amorphous In-Zn oxide (In:Zn = 2:1), H atom (of a hydroxyl; nearest O at 0.976 and 1.90 Å; its O has In at 2.14 Å (which has 6 O), In at 2.17 Å (6 O)) at interstitial H (charge -1; as a hydroxyl; nearest metals In at 2.5 Å, In at 2.8 Å, In at 2.8 Å, In at 3.1 Å and In at 3.4 Å); r²SCAN (remark: such values missed their lab check, which had only other elements; a learned potential made the glass; metals trap two of the electrons, and in HSE06 such forms are almost never as stable as charge +1; includes a lasting rearrangement of the glass); quadrupolar coupling C_Q(²H) 0.262 MHz; ηQ 0.05
alpha-quartz SiO2 (P3221), Hg on Si's site, net spin 1 μB at charge +1 and 0 μB at charge 0; DD-r2SCAN (remark: it has rearranged away from the named sites; the same atoms are lower as another defect; such values missed their lab check); E(q = +1, Req of q = 0) − E(q = +1, Req of q = +1) 1.23 eV; Huang-Rhys parameter for charge state +1, from the relaxed geometry of charge state 0 43; energy of the effective phonon mode at charge +1, 1D configuration coordinate for the +1/0 transition 22 meV; E(q = 0, Req of q = +1) − E(q = 0, Req of q = 0) 1.35 eV; Huang-Rhys parameter for charge state 0, from the relaxed geometry of charge state +1 42; energy of the effective phonon mode at charge 0, 1D configuration coordinate for the +1/0 transition 26 meV
HfO2(-111) (monoclinic, hydroxylated, 2.3 terminal OH nm⁻² + 2.3 bridging OH nm⁻²), surface Hf atom (bonded to 7 O; 1.8 Å below the adsorbate-free surface's top heavy atom) beside reacted SiMe3(OMe) (split into C3H9Si (on O) and CH3O (on Hf)), adsorbed at a surface density of 0.76 × 10¹⁴ per cm²; PBEsol ΔSCF on r2SCAN+rVV10 geometries (remark: its lab check passed, but had no case like this; other products may be lower; less sure for a transition metal in a compound); ΔEB(Hf 4f7/2) relative to the substrate line 0.16 eV
amorphous Si3N4 surface with 4.3 NH2 nm⁻² and 4.3 NH nm⁻², B2H6 adsorbed, 1.16 nm² of surface per supercell; transition-state theory on HSE06-D3(BJ)//r2SCAN+rVV10 (remark: not checked against measurements; one patch of a glass that a learned potential made; the slab has a lower form); Arrhenius activation energy of molecular desorption at 250 °C 0.35 eV; 150 °C rate constant for desorption as the intact molecule, as log10(k/s⁻¹) 10.6; 250 °C rate constant for desorption as the intact molecule, as log10(k/s⁻¹) 11.4; 350 °C rate constant for desorption as the intact molecule, as log10(k/s⁻¹) 12.0; 450 °C rate constant for desorption as the intact molecule, as log10(k/s⁻¹) 12.3
cubic BN, point defect H_i, charge 0, spin 1/2, about C3v symmetry, nucleus: N with 1 H at 1.05 Å and 3 B at 1.52 Å, 2.36 Å from the atom with the most spin; HSE06; p-projected spin magnetization within the atom's PAW sphere 0.126 electrons
amorphous-phase Ga2O3, Ga atom (neighbours O at 1.82, 1.83, 1.84 and 1.96 Å; nearest metal Ga at 2.79 Å; 2.94 Å from the defect) at interstitial H (charge 0; as unbonded H; nearest metals Ga at 2.4 Å, Ga at 2.7 Å, Ga at 2.8 Å, Ga at 2.9 Å and Ga at 3.0 Å); r²SCAN (remark: a learned potential made the glass; this method's Ga and In couplings were 30 to 70% too small in two measured radicals; the isotropic part lacks core polarization; this form is never the stable one in HSE06); ⁶⁹Ga isotropic HFC constant -13.9 MHz; ⁶⁹Ga principal HFCC (smallest in magnitude) -13.6 MHz; intermediate-magnitude principal value of the ⁶⁹Ga hyperfine tensor -13.8 MHz; ⁶⁹Ga hyperfine coupling Azz (largest-magnitude principal value) -14.2 MHz
the gas-phase reaction MoOCl3 → MoOCl2 + Cl; a collision-limit estimate on ωB97M(2)//PBE0-D3(BJ) (remark: not checked against measurements); log10 of the upper-bound first-order rate constant (s⁻¹) in the high-pressure limit at 200 °C -19.3; log10 of the upper-bound first-order rate constant (s⁻¹) in the high-pressure limit at 300 °C -13.0; log10 of the upper-bound first-order rate constant (s⁻¹) in the high-pressure limit at 400 °C -8.6
a-In–Ga–Zn–O with cation ratio In:Ga:Zn = 4:1:1, In atom (bonded to 5 O; 3.65 Å from the defect) at interstitial H (charge +1; as a hydroxyl; nearest metals In at 2.7 Å, In at 2.7 Å, In at 2.8 Å, In at 3.0 Å and In at 3.1 Å); r²SCAN (remark: such values missed their lab check, which had only other elements; a learned potential made the glass; the structure isn't a minimum in HSE06; includes a lasting rearrangement of the glass); QCC C_Q for In-115 211 MHz; ηQ 0.44
the gas-phase reaction BCl2(dmae) → BCl2 + dmae, dmae: 2-dimethylaminoethoxo; a collision-limit estimate on ωB97M(2)//PBE0-D3(BJ) (remark: not checked against measurements); log10 of the upper-bound first-order rate constant (s⁻¹) in the high-pressure limit at 200 °C -48.4; log10 of the upper-bound first-order rate constant (s⁻¹) in the high-pressure limit at 300 °C -36.3; log10 of the upper-bound first-order rate constant (s⁻¹) in the high-pressure limit at 400 °C -27.8
sublimation Ga2(OtBu)6(s) → Ga2(OtBu)6(g), molecular crystal, space group P-1, 1 formula unit per primitive cell, hypothetical packing copied from the In analogue, an ordered model of a disordered crystal; rev-vdW-DF2 (remark: this method missed its lab check on differences between like compounds; probably too high, as the crystal has no thermal expansion or disorder); ΔS_sub(298 K, 1 bar) 256 J/(mol K)
short-circuited W(110)/Pca2_1-Hf0.5Zr0.5O2(001)/W(110) heterostructure, abrupt-interface single-domain slab with 8 cation planes, ordered cation arrangement, +2% equibiaxial strain, film lattice imposed in plane on bcc W, zero of polarization at cubic fluorite; TASK on r2SCAN+rVV10 geometries (remark: the same calculation in r2SCAN+rVV10 missed its lab check; includes any change in the interface's bonding); electron barrier with polarization pointing away from the electrode minus that with it pointing toward the electrode -0.39 eV
NiSi (Pnma), antisite disorder, long-range order parameter 0.50, where 1 is ordered and 0 random; PBEsol (remark: the lattice partly rebuilt itself on relaxing; a cell changed shape, which a film might not allow); typical Ni–Ni nearest-neighbor distance 2.48 Å; typical shortest Ni–Si distance for each Ni atom 2.26 Å; typical Si–Si nearest-neighbor distance 2.50 Å
tetragonal Ti2N (P42/mnm), vacancy-mediated W diffusion, substitutional on the Ti site, paired with V_Ti; r²SCAN (remark: not checked against measurements); vacancy–solute binding energy, positive for attraction 0.29 eV
4H-SiC, point defect C_i, total magnetic moment 2 μB for q = 0 and 1 μB for q = -1, metastable configuration at q = -1; HSE06 (remark: the spin is unsure); acceptor ionization energy (−/0) 2.80 eV; charge-state transition level (−/0) under the CBM 0.34 eV
cleavage of the Si–N bond of the silicon nitride cluster model Si(NH2)2F-NH2 by H3PO4 in aqueous solution, 3 added explicit waters, c(etchant) = 1 mol/L, along the associative path; r2SCAN-D4/SMD//B3LYP-D4 (remark: this method missed its lab check; in ωB97M-V/SMD it lies below a neighboring minimum, so is no barrier from that side); ΔG_TS4 relative to the sum of the isolated reactants (H transfer, T = 25 °C) -71.4 kJ/mol
chlorine adatom on iodine-precovered iridium (111) (5.8 × 10¹⁴ I atoms/cm²), slab area 1.03 × 10⁻¹⁴ cm² per cell; rev-vdW-DF2; d(Cl_ads–Ir_surf), shortest 2.36 Å
2H-WS2 (P63/mmc) with N on 2.08% of the S sites (7.7×10²⁰ cm⁻³), bulk layered crystal, periodic array of neutral dopants, at the undoped r2SCAN+rVV10 lattice, site symmetry 3m; r2SCAN+rVV10 (remark: not checked against measurements); mean bond distance between the nitrogen atom and its first neighbours 2.019 Å; shift of N away from its nominal lattice site 0.56 Å; mean undoped-host bond length at the substitution site 2.409 Å
a-In–Ga–Zn–O with cation ratio In:Ga:Zn = 1:3:6, Ga atom (bonded to 4 O; 3.03 Å from the defect) at an O vacancy (charge +2; the missing O was bonded to 2 Ga and 2 Zn; nearest metals Zn at 2.4 Å, Ga at 2.4 Å, Zn at 2.5 Å, Ga at 3.0 Å and Zn at 3.1 Å); LAK on r2SCAN geometries (remark: such values missed their lab check; a learned potential made the glass); ⁷¹Ga quadrupole coupling constant (C_Q) 20.2 MHz
the reaction Ru(Me-amd)* → Ru(CH3NC(CH3)NCH2)* + H* on Al-terminated RuAl(100), Me-amd: N,N'-dimethylacetamidinate; r2SCAN+rVV10//rev-vdW-DF2 (remark: this method puts whole depositions too far uphill); surface reaction energy ΔE, each adsorbate in its own cell -0.26 eV
C segregated to the coincidence interface between Mo(110) and Ti(0001), site: most stable interstitial, area per solute: 1.05 nm², matched surface cells: 15:14, rotation: 0.4°, Ti strain: 1.4% and -0.6%; r²SCAN (remark: not checked against measurements; an idealized interface, with no sites tried inside the Ti; the partner has distorted); segregation energy relative to an interstitial site in bulk Mo (negative = favorable segregation) -2.74 eV
amorphous indium-zinc oxide (1:2 In:Zn), Zn atom (bonded to 4 O; 3.46 Å from the defect) at interstitial H (charge +1; as a hydroxyl; nearest metals Zn at 2.3 Å, Zn at 2.4 Å, In at 2.4 Å, Zn at 2.4 Å and In at 2.8 Å); HSE06 on r2SCAN geometries (remark: such values missed their lab check; a learned potential made the glass); QCC C_Q for Zn-67 33.6 MHz
gas-phase ion-pair formation e⁻ + PCl2(NEt2) → PCl2⁻ + NEt2⁺ (rearranged) + e⁻; r2SCAN-D4//ωB97X-D3(BJ) (remark: not checked against measurements); reaction threshold energy from thermochemistry at 0 K 6.60 eV
rhombohedral ZnInGaO4 (R3m), point defect Li_Zn, modeled as ordered, net charge -1 per defect, ignoring phonon scattering by free carriers, mean over all directions; HSE06 (partly with r2SCAN force constants) + T-matrix and Boltzmann transport (remark: the same calculation in r2SCAN missed its lab check on dopants that give free carriers; the defect's scattering is probably a little low; the real, disordered material conducts heat much less well); defect concentration nd that lowers κL by 10% at 300 K 9.9e+19 cm⁻³
the reaction MoNF4* → MoF4* + N* on Mo/N-terminated β-Mo2N(001); r2SCAN+rVV10//rev-vdW-DF2 (remark: the same calculation in rev-vdW-DF2 missed its lab check; may include the slab's own magnetism); transition-state energy relative to the adsorbed reactant 1.46 eV
the reaction CH4* → CH3* + H* on Al-terminated θ-CuAl2(001) precovered with 4.1 CH3 per nm², 1.46 nm² cell; RPBE//rev-vdW-DF2 (remark: the surface itself rearranges); transition-state energy relative to the adsorbed reactant 1.71 eV; reverse activation barrier from the separately adsorbed products 1.22 eV; saddle-point energy with respect to the gaseous reactant 1.69 eV; transition-state destabilization relative to the clean surface, both energies referenced to the gas (positive = less stable) 0.04 eV
C6H6 on Ru/Si-terminated RuSi(110) (CsCl prototype); rev-vdW-DF2; adsorption zero-point energy difference, adsorbed minus free state 0.01 eV; sum of net atomic Bader charges over the adsorbate -0.16 e; work-function difference between the surface with and without the adsorbate, one adsorbate per 0.97 nm² -0.83 eV; highest harmonic vibrational frequency of the adsorbate 3099 1/cm
bare W(110) slab, bis(ethylcyclopentadienyl)ruthenium adsorbed, 1.13 nm² supercell, gas pressure 10 Pa; transition-state theory on rev-vdW-DF2//r2SCAN+rVV10 (remark: this method missed its lab check on desorption; crowded by its periodic images; the adsorbed molecule has a nearly broken bond); log10(equilibrium coverage) of the molecularly adsorbed species at 250 °C, as a fraction of sites and with reactions neglected 0.0
a-In–Ga–Zn–O with cation ratio In:Ga:Zn = 2:3:1, O atom (bonded to 2 In and 2 Ga; 3.81 Å from the defect) at an O vacancy holding one H (charge -1; as H on metal; the missing O was bonded to 2 In and 1 Ga; nearest metals Ga at 1.8 Å, In at 2.2 Å, In at 2.2 Å, Ga at 3.4 Å and In at 3.5 Å); r²SCAN (remark: such values missed their lab check; a learned potential made the glass; it may ionize in a larger cell; metals trap two of the electrons, and in HSE06 such forms are almost never as stable as charge +1; includes a lasting rearrangement of the glass; the sign means little, as η is near 1); C_Q(¹⁷O) 2.35 MHz; ηQ 0.90
GaAs (space group F-43m) doped with Ge to 1.4×10²¹ cm⁻³ (6.25% substitution of As), neutral dopants in a periodic supercell, undoped r2SCAN lattice parameters, without SOC; HSE06 on r2SCAN geometries (remark: this method missed its lab check); rigid-band blue shift of the absorption edge of the undoped host at the same hole density 0.652 eV; rigid-band m*_opt of the dopant-free host at matched hole concentration 0.428 m_0; ħω_p (unscreened, undoped host in the RBA, equal hole density) 2.10 eV
shorted capacitor of wurtzite Al0.67Sc0.33N (0001) on Ti-ended TiN(111) and under Ru(0001), 8 cation planes thick, ordered alloy with zigzag chains of the rarer cation, rock-salt TiN and hcp Ru strained to fit the film, abrupt single-domain model; LDA on r2SCAN+rVV10 geometries (remark: not checked against measurements; the bottom electrode is strained by up to 5.6%; such voltages were far off in lab checks, mostly with the wrong sign); built-in potential difference at zero D field (electron SBH, top minus bottom) 0.35 V
gas-phase reaction Si(NEt2)4 → Si(NEt2)3 + NEt2; ωB97M-V//PBE0-D3(BJ) (remark: not checked against measurements); ΔH_diss(298 K) of the bond 423.4 kJ/mol; Gibbs free energy change of the reaction at 298 K and 1 bar 348 kJ/mol; Gibbs free energy change of the reaction at 500 K and 1 bar 299 kJ/mol; Gibbs free energy change of the reaction at 700 K and 1 bar 253 kJ/mol
gas-phase reaction CrCp(CO)2(NO) → Cr(CO)2(NO) + Cp; r2SCAN-D4//PBE0-D3(BJ) (remark: not checked against measurements; the functionals disagree widely); ΔH_diss(298 K) of the bond 469.1 kJ/mol